Simulation summary

NiPt<sub>3</sub>Si<sub>4</sub>Ge<sub>4</sub> (P4/mmm) / HSE06 (remark: doubtful: it includes the strain energy of another functional's geometry) / energy of mixing from NiSiGe and PtSiGe in the P4/mmm structure 13.74 meV/atom